First-principles data

MoC (space group #194), lattice parameters set to MoN values | BEEF-vdW | density of states within about 0.4 eV of the Fermi level 0.362 states/eV per atom
ordered Cd0.5Hg0.5BeSe2 (space group #121) | r2SCAN meta-GGA | hole mass (harmonic mean over directions) 0.287 m_e
W2NbS2Se2Te2 (space group #156) | r²SCAN+D3(BJ) | density 7.904 g/cm³ | mean distance to the nearest neighbour 2.586 Å | lattice constant a 3.310 Å | lattice constant c 20.77 Å | mean distance from the Nb site to its 6 nearest neighbours 2.787 Å
Ba2RuFeO6 (space group #123), P4/mmm ordering, 67% unlike pairs | PET-OMat-S (machine-learned potential) | energy relative to the Fm-3m order 21.45 meV/atom